Q: What does r²SCAN give for BCTaZr (Cmcm, no. 63)?
A: The modulus of rigidity (G) is 169 GPa and the Young's modulus is 415 GPa.

Q: What does r²SCAN+U give for Ni13Rh2O16 (R-3m)?
A: The modulus of rigidity (G) is 94 GPa and the Young's modulus is 244 GPa.

Task: estimate the r²SCAN result for RbSc2Hf4B10O2 (P3m1).
Answer: modulus of rigidity (G) 154 GPa and Young's modulus 367 GPa

Q: What does r²SCAN give for La$_3$O$_{13}$Si$_4$Y (P$\bar{1}$, no. 2)?
A: The modulus of rigidity (G) is 44 GPa and the Young's modulus is 115 GPa.

Task: estimate the r²SCAN+rVV10 result for KNaGa2Ti4O12 (P-1).
Answer: modulus of rigidity (G) 29 GPa and Young's modulus 79 GPa

Q: What does r²SCAN give for hexagonal perovskite Ba$_5$O$_{15}$Ta$_4$?
A: The modulus of rigidity (G) is 68 GPa and the Young's modulus is 172 GPa.

Task: estimate the r²SCAN+rVV10 result for EuGaHg$_7$P$_{15}$ (Cm, no. 8).
Answer: modulus of rigidity (G) 18 GPa and Young's modulus 46 GPa

Task: estimate the r²SCAN result for Co$_2$CuHfInSn$_2$Ta$_2$ (Amm2, no. 38).
Answer: modulus of rigidity (G) 53 GPa and Young's modulus 143 GPa